Cs4SnPb3Cl12 (Im-3m) / PBEsol (remark: doubtful: the cell and its end members may not have kept one structure) / energy of mixing ΔE_mix (reference states: CsPbCl3 and CsSnCl3, both in space group Pm-3m) 0.877 meV/atom